Calculated properties

Calculations on a Zn atom (neighbours O at 1.93, 2.02, 2.02 and 2.27 Å; H at 1.88 Å; nearest metal Zn at 2.96 Å; 1.88 Å from the defect) at an O vacancy with one H 2.3 Å away (charge 0; as H on metal; the missing O was bonded to 1 Ga and 2 Zn; the metals nearest to the vacant site are Ga at 1.6 Å, Zn at 2.0 Å, Zn at 2.7 Å, Ga at 3.0 Å and Ga at 3.7 Å) in low-density amorphous InGaZnO4 (5.53 g/cm³) with r2SCAN (remark: a learned potential made the glass; the structure isn't a minimum in HSE06; it may ionize in a larger cell; this form is never the stable one in HSE06) yield a local s spin magnetization inside the PAW sphere of 0.004 electrons, a p component of the local spin magnetization in the PAW sphere of 0.009 electrons and a nd↑ − nd↓ in the atom's PAW sphere of 0.013 electrons. Calculations on a Ga atom (neighbours O at 1.83, 1.87, 1.88 and 1.93 Å; nearest metal Ga at 2.93 Å; 4.08 Å from the defect) at an O vacancy holding one H (charge 0; as H on metal; the missing O was bonded to 1 Ga and 3 Zn; nearest metals Zn at 1.8 Å, Zn at 2.0 Å, Ga at 2.2 Å, Zn at 2.5 Å and Zn at 3.2 Å) in amorphous In-Ga-Zn-O (In:Ga:Zn = 1:3:6) with HSE06 on r2SCAN geometries (remark: a learned potential made the glass; this form is never the stable one in HSE06) yield a local s spin magnetization inside the PAW sphere of 0.008 electrons, a p component of the local spin magnetization in the PAW sphere of 0.009 electrons and a nd↑ − nd↓ in the atom's PAW sphere of 0.006 electrons. Calculations on a Ga atom (neighbours O at 1.83, 1.85 and 1.93 Å; nearest metal Zn at 2.96 Å; 1.9 Å from the defect) with the most spin in its sphere at an O vacancy holding one H (charge 0; as H on metal; the missing O was bonded to 2 Ga and 1 Zn; nearest metals Ga at 1.7 Å, Ga at 1.9 Å, Zn at 2.0 Å, Zn at 3.1 Å and Ga at 3.3 Å) in amorphous Ga-Zn-O with Ga:Zn = 2:1 with LAK on r2SCAN geometries (remark: a learned potential made the glass; it may ionize in a larger cell; this form is never the stable one in HSE06) yield a local s spin magnetization inside the PAW sphere of 0.155 electrons, a p component of the local spin magnetization in the PAW sphere of 0.127 electrons and a nd↑ − nd↓ in the atom's PAW sphere of 0.003 electrons. Calculations on an O atom (neighbours Zn at 1.94 Å (which has 4 O), Zn at 1.95 Å (3 O), Zn at 2.00 Å (4 O), Zn at 2.09 Å (5 O); 3.69 Å from the defect) at an O vacancy holding one H (charge 0; as H on metal; the missing O was bonded to 5 Zn; nearest metals Zn at 2.0 Å, Zn at 2.2 Å, Zn at 2.2 Å, Zn at 2.4 Å and Zn at 2.5 Å) in amorphous Ga-Zn oxide (Ga:Zn = 1:5) with HSE06 on r2SCAN geometries (remark: a learned potential made the glass; it may ionize in a larger cell; this form is never the stable one in HSE06) yield a local s spin magnetization inside the PAW sphere of 0.008 electrons and a p component of the local spin magnetization in the PAW sphere of 0.049 electrons. With r2SCAN, we obtain for an O atom (neighbours Ga at 1.80 Å (which has 3 O), In at 2.10 Å (6 O), In at 2.24 Å (7 O); 2.86 Å from the defect) at an O vacancy with one H 2.4 Å away (charge 0; as H on metal; the missing O was bonded to 2 In and 1 Ga; the metals nearest to the vacant site are Ga at 1.7 Å, In at 2.0 Å, In at 2.6 Å, In at 3.1 Å and Ga at 3.5 Å) in amorphous In-Ga oxide (In:Ga = 1:2) (remark: a learned potential made the glass; this form is never the stable one in HSE06) a local s spin magnetization inside the PAW sphere of 0.006 electrons and a p component of the local spin magnetization in the PAW sphere of 0.050 electrons. With r2SCAN, we obtain for a Ga atom (neighbours O at 1.86, 1.87, 1.92 and 1.93 Å; H at 1.74 Å; nearest metal Ga at 2.89 Å; 1.74 Å from the defect) at an O vacancy holding one H (charge 0; as H on metal; the missing O was bonded to 2 Ga and 2 Zn; nearest metals Zn at 1.8 Å, Ga at 1.9 Å, Ga at 2.0 Å, Zn at 2.2 Å and Ga at 3.3 Å) in amorphous Ga-Zn-O with Ga:Zn = 5:1 (remark: a learned potential made the glass; it may ionize in a larger cell; this form is never the stable one in HSE06) a local s spin magnetization inside the PAW sphere of 0.011 electrons, a p component of the local spin magnetization in the PAW sphere of 0.015 electrons and a nd↑ − nd↓ in the atom's PAW sphere of 0.005 electrons. Calculations on an H atom (neighbours Ga at 1.61 Å (which has 3 O), Ga at 1.79 Å (4 O); nearest O at 2.48 and 2.49 Å) at an O vacancy with one H 3.1 Å away (charge 0; as H on metal; the missing O was bonded to 2 Ga and 1 Zn; the metals nearest to the vacant site are In at 1.9 Å, Zn at 2.2 Å, Ga at 2.7 Å, In at 3.0 Å and Ga at 3.1 Å) in amorphous In-Ga-Zn oxide (In:Ga:Zn = 1:1:2) with r2SCAN (remark: a learned potential made the glass; it may ionize in a larger cell; this form is never the stable one in HSE06) yield a local s spin magnetization inside the PAW sphere of 0.001 electrons. Calculations on an H atom (neighbours Ga at 1.66 Å (which has 3 O), Ga at 1.83 Å (3 O); nearest O at 2.61 and 2.65 Å) at an O vacancy holding one H (charge 0; as H on metal; the missing O was bonded to 3 Ga; nearest metals Ga at 1.6 Å, Ga at 2.0 Å, Ga at 2.1 Å, Zn at 3.2 Å and Zn at 3.3 Å) in amorphous Ga-Zn-O with Ga:Zn = 1:1 with HSE06 on r2SCAN geometries (remark: a learned potential made the glass; it may ionize in a larger cell; this form is never the stable one in HSE06) yield a local s spin magnetization inside the PAW sphere of 0.029 electrons.